First-principles data

At the DD-r²SCAN level, a Co interstitial in monoclinic HfO2 (μ_tot(q = +3) = 2 μB, μ_tot(q = +2) = 1 μB) (remark: such values missed their lab check) shows a vertical emission energy for recombination of a conduction band electron with the defect in charge state +3 of 4.15 eV and a vertical optical transition energy for electron ionization at q = +2 of 5.98 eV.